Computed values

GGA-PBEsol gives Cu3Zr8N12 (R-3m) an E_form of -1.23 eV per atom.
r²SCAN gives TaErCa2O6 (R3, no. 146) a mean atomic volume of 13.3 A^3/atom.
r2SCAN+rVV10 predicts that Zr3Cu4Te6(001) surface (C2/m, no. 12) has a surface formation energy of 0.17 J m⁻².
r2SCAN+U+V (U and V by linear response) predicts that V2Cr2Tl3RbCl12 (Pm, no. 6) (element: Cr) has a maximum atomic moment m_max within r²SCAN+U+V of 3.49 μ_B.